DFT results

compound  symmetry  case  theory  result  measured
Y5SiSe4  I4/m, No. 87  -  DFT-PBEsol  calculated bandgap 0.00 eV  -
ordered Mg0.8Zn0.2S  R-3m, No. 166  -  DFT-PBEsol  CBM effective mass 0.35 mₑ  -
VClBr3  Pmn21, No. 31  at 1.5 GPa  DFT (LDA)  density of states N(E) averaged over approximately E_F ± 0.2 eV 0.895 states/eV per atom; spin polarization ratio near the Fermi energy 100 %; largest on-site spin moment 1.045 Bohr magnetons  -
post-aragonite CaCO3  -  at 2 GPa  DD-RSH-CAM  calculated E_g (direct) 8.847 eV  -
IrAsTe  Pmn21, No. 31  -  PBE0-1/3  calculated E_g (direct) 3.232 eV  -
Pd8Ag  I4/mmm  -  DFT-PBEsol  cell volume per atom 14.9 Å³/atom  -
Pd3NiAu2  P4/mmm, No. 123  -  LDA (VWN)  density of states N(E) averaged over approximately E_F ± 0.2 eV 1.005 states/eV per atom; spin polarization ratio near the Fermi energy -51.13 %; largest on-site spin moment 0.825 Bohr magnetons  -
CuHg2InS4  Cm  -3.6% biaxial strain in the (100) plane  vdW-DF-C09  cell volume per atom 21.7 Å³/atom  -
Ga3B5N6Sb2  Pm, No. 6  at 5 GPa  BEEF-vdW  calculated bandgap 0.00 eV  -
CuNbO3  P21/c  -1% biaxial strain in the (001) plane  evGW@r2SCAN  calculated bandgap 1.53 eV  unstrained CuNbO3 (C2/m): band gap 2.0 eV (approximate value)
LuPdAl  Pnma  -  HISS  calculated bandgap 0.00 eV  -
Rh4PtNi  Pm, No. 6  -  MACE-MPA-0 (machine-learned potential)  enthalpy of formation 0.04 eV atom⁻¹  -
Mg2GeS4  P-3m1, No. 164  in the Mg2SiS4 lattice  GLLB-SC  reciprocal of the direction-averaged inverse hole effective mass 2.809 mₑ  -
CdSiS  P3m1  -  r2SCAN+rVV10  wavenumber of the lowest-lying optical phonon at the Brillouin zone centre (negative if imaginary) 25.71 cm^-1  -
Cu3In2Sb  P4/mmm, No. 123  -  WC  density of states N(E) averaged over approximately E_F ± 0.2 eV 0.361 states/eV per atom  -
Fr2PtH4  I4/mmm  -  DFT-PBEsol  CBM effective mass 0.51 mₑ  -